Computed values

| Crystal | Symmetry | System | Method | Remark | Result |
|---|---|---|---|---|---|
| monoclinic HfO2 | - | V_O-Ti_Hf pair, on the O site with 3 Hf neighbours at a mean 2.08 Å, net spin 0 μB at charge +2 and 1 μB at charge +1 | HISS + one-dimensional multiphonon theory with HSE06 coupling | from an extrapolated curve; other routes probably dominate; such values missed their lab check badly, and real capture can be far faster | direct nonradiative multiphonon electron capture cross section at room temperature, initial charge state +2 3e-21 cm² |
| 4H-SiC | - | missing C atom adjacent to vanadium substituting for Si, on the hexagonal site of C and the hexagonal site of Si, net spin 2 μB at charge +1 and 1 μB at charge 0 | DD-r2SCAN + one-dimensional multiphonon theory with HSE06 coupling | the spin is unsure; the carrier changes its orbital on the way; such values missed their lab check badly, and real capture can be far faster | hole trapping cross-section at room temperature, direct multiphonon mechanism, trap charge 0 before capture 5e-20 cm² |
| monoclinic indium gallium zinc oxide (InGaZnO4) | P2/m, No. 10 | O_i-W_In pair, with its cations ordered, on the In site with 6 O neighbours at a mean 2.19 Å, net spin 1 μB at charge +2 and 0 μB at charge +1, in a metastable form at charge +1 | HISS + one-dimensional multiphonon theory with HSE06 coupling | one charge is never the lowest (negative U); other routes probably dominate; such values missed their lab check badly, and real capture can be far faster | direct nonradiative multiphonon electron capture cross section at room temperature, initial charge state +2 4.1e-17 cm² |
| monoclinic Ga2O3 | - | H_i-V_Ga pair, on the Ga site with 4 O neighbours at a mean 1.84 Å, net spin 2 μB at charge +2 and 1 μB at charge +1 | DD-r2SCAN + one-dimensional multiphonon theory with HSE06 coupling | the same atoms are lower as another defect; the carrier changes its orbital on the way; one vibration describes it poorly; the host also self-traps holes; from an extrapolated curve; the repulsion is overstated; such values missed their lab check badly, and real capture can be far faster | hole trapping cross-section at room temperature, direct multiphonon mechanism, trap charge +1 before capture 1.8e-19 cm² |
| beta-Si3N4 | P63/m | Al on Si's site next to Si on N's site, on the N site with 3 Si neighbours at a mean 1.74 Å, net spin 1 μB at charge -1 and 0 μB at charge -2 | r2SCAN + one-dimensional multiphonon theory with HSE06 coupling | one charge is never the lowest (negative U); the pair isn't bound at some charges; depends on where the coupling is taken; such values missed their lab check badly, and real capture can be far faster | direct nonradiative multiphonon electron capture cross section at room temperature, initial charge state -1 1.9e-19 cm² |
| wurtzite GaN | P63mc | Al on Ga's site next to a vacancy of Ga, net spin 2 μB at charge -1 and 1 μB at charge -2 | HISS + one-dimensional multiphonon theory with HSE06 coupling | from an extrapolated curve; such values missed their lab check badly, and real capture can be far faster | direct nonradiative multiphonon electron capture cross section at room temperature, initial charge state -1 1.5e-22 cm² |
| wurtzite ZnO | - | Au_Zn, net spin 0 μB at charge +1 and 1 μB at charge 0 | r2SCAN + one-dimensional multiphonon theory with HSE06 coupling | one vibration describes it poorly; other routes probably dominate; such values missed their lab check badly, and real capture can be far faster | direct nonradiative multiphonon electron capture cross section at room temperature, initial charge state +1 4.1e-16 cm² |
| diamond cubic Si | Fd-3m | interstitial C, net spin 1 μB at charge +1 and 0 μB at charge 0 | DD-r2SCAN + one-dimensional multiphonon theory with HSE06 coupling | from an extrapolated curve; other routes probably dominate; such values missed their lab check badly, and real capture can be far faster | hole trapping cross-section at room temperature, direct multiphonon mechanism, trap charge 0 before capture 4.9e-16 cm² |
| rutile SnO2 | P42/mnm, No. 136 | Al_Sn, net spin 1 μB at charge 0 and 0 μB at charge -1 | r2SCAN + one-dimensional multiphonon theory with HSE06 coupling | from an extrapolated curve; near or past the s-wave limit, so it only shows fast capture; such values missed their lab check badly, and real capture can be far faster | hole trapping cross-section at room temperature, direct multiphonon mechanism, trap charge -1 before capture 2.4e-13 cm² |
| anatase TiO2 | - | Mn_Ti, net spin 2 μB at charge +1 and 3 μB at charge 0 | HSE06 + one-dimensional multiphonon theory | the same atoms are lower as another defect; the spin is unsure; may be a broken-symmetry spin state; other routes probably dominate; such values missed their lab check badly, and real capture can be far faster | direct nonradiative multiphonon electron capture cross section at room temperature, initial charge state +1 2e-21 cm²; direct nonradiative multiphonon electron capture cross section at T = 150 K, initial charge state +1 4.8e-22 cm²; direct nonradiative multiphonon electron capture cross section at T = 450 K, initial charge state +1 1.1e-20 cm²; electron trapping coefficient at room temperature via direct multiphonon emission, trap charge state +1 prior to capture 2.5e-14 cm³/s; E_a of the electron capture cross section around 300 K, defect initially in charge state +1 0.09 eV |
| quartz (SiO2) | P3221, No. 154 | V_O-Al_Si pair, net spin 0 μB at charge +1 and 1 μB at charge 0, in a metastable form at charge +1 | HSE06 + one-dimensional multiphonon theory | it has rearranged away from the named sites; one charge is never the lowest (negative U); the carrier changes its orbital on the way; one vibration describes it poorly; depends on where the coupling is taken; such values missed their lab check badly, and real capture can be far faster | hole trapping cross-section at room temperature, direct multiphonon mechanism, trap charge 0 before capture 2.9e-17 cm²; hole trapping cross-section at 150 K, direct multiphonon mechanism, trap charge 0 before capture 1.6e-17 cm²; hole trapping cross-section at 450 K, direct multiphonon mechanism, trap charge 0 before capture 4.6e-17 cm²; hole capture coefficient C_p at room temperature by direct multiphonon capture, initial charge state 0 1.7e-10 cm³/s; local Arrhenius activation energy of the cross-section for capturing a hole at charge 0, near 300 K 0.03 eV |
| zinc-blende GaAs | - | V_As-Be_Ga pair, net spin 1 μB at charge -1 and 0 μB at charge -2 | r2SCAN + one-dimensional multiphonon theory with HSE06 coupling | one charge is never the lowest (negative U); the pair isn't bound at some charges; one vibration describes it poorly; such values missed their lab check badly, and real capture can be far faster | direct nonradiative multiphonon electron capture cross section at room temperature, initial charge state -1 2.2e-17 cm² |
| ordered Hf0.5Zr0.5O2 | Pc, No. 7 | H_i-W_Hf pair, net spin 2 μB at charge +1 and 1 μB at charge 0, in a metastable form at charge +1 | HSE06 + one-dimensional multiphonon theory | a lower electronic state was found; one vibration describes it poorly; from an extrapolated curve; near or past the s-wave limit, so it only shows fast capture; such values missed their lab check badly, and real capture can be far faster | direct nonradiative multiphonon electron capture cross section at room temperature, initial charge state +1 7.6e-14 cm²; direct nonradiative multiphonon electron capture cross section at T = 150 K, initial charge state +1 1.4e-13 cm²; direct nonradiative multiphonon electron capture cross section at T = 450 K, initial charge state +1 5.7e-14 cm²; electron trapping coefficient at room temperature via direct multiphonon emission, trap charge state +1 prior to capture 6.6e-07 cm³/s; E_a of the electron capture cross section around 300 K, defect initially in charge state +1 -0.02 eV |
| alpha-Al2O3 | - | V_O-C_Al pair, net spin 0 μB at charge +3 and 1 μB at charge +2, in a metastable form at charge +3 | HISS + one-dimensional multiphonon theory with HSE06 coupling | one charge is never the lowest (negative U); the repulsion is overstated; such values missed their lab check badly, and real capture can be far faster | hole trapping cross-section at room temperature, direct multiphonon mechanism, trap charge +2 before capture 9.2e-23 cm² |
| monoclinic ZrO2 | P21/c | Cu on Zr's site, net spin 1 μB at charge 0 and 0 μB at charge -1 | HISS + one-dimensional multiphonon theory with HSE06 coupling | the spin is unsure; a lower electronic state was found; the host also self-traps holes; from an extrapolated curve; near or past the s-wave limit, so it only shows fast capture; such values missed their lab check badly, and real capture can be far faster | hole trapping cross-section at room temperature, direct multiphonon mechanism, trap charge -1 before capture 3.6e-14 cm² |
| fluorite CaF2 | - | La_Ca, net spin 0 μB at charge +1 and 1 μB at charge 0 | HSE06 + one-dimensional multiphonon theory | from an extrapolated curve; near or past the s-wave limit, so it only shows fast capture; such values missed their lab check badly, and real capture can be far faster | direct nonradiative multiphonon electron capture cross section at room temperature, initial charge state +1 4e-14 cm²; direct nonradiative multiphonon electron capture cross section at T = 150 K, initial charge state +1 3.7e-14 cm²; direct nonradiative multiphonon electron capture cross section at T = 450 K, initial charge state +1 4.3e-14 cm²; electron trapping coefficient at room temperature via direct multiphonon emission, trap charge state +1 prior to capture 6.3e-07 cm³/s; E_a of the electron capture cross section around 300 K, defect initially in charge state +1 0.01 eV |